Simulation summary

* Lu2Sc2HfN4 in Cm: DFT-r2SCAN heat of formation -1.85 eV atom⁻¹
* Nb10 Sn7 in #162, point defect Nbᵢ×, in the tin-rich limit, using a cell of 34 atoms: SevenNet-0 (machine-learned potential) ΔEf -0.30 eV